{"compound": "MgAgCl3", "space_group": "P-31m", "method": "r2SCAN-L", "calculated energy band gap [eV]": 3.45}